As2Ga2Sr (P21/c, monoclinic) was studied in PBEsol+D3(BJ), where its harmonic mean of the directional hole effective masses equals 0.560 mₑ.

Within DFT (PBEsol), NiAs-type MoN (P63/mmc) is found to have a formation enthalpy of -0.6 eV atom⁻¹. As measured, MoN (phase not stated) has a formation enthalpy of -0.363 eV/atom.

C2PbSi (R3m, rhombohedral) was studied in DFT (PBEsol), where its formation enthalpy equals 0.8 eV atom⁻¹.

Within DFT (PBEsol), BiO2 (bismuth tetroxide) (P42/mnm, tetragonal) is found to have a formation enthalpy of -1.0 eV atom⁻¹.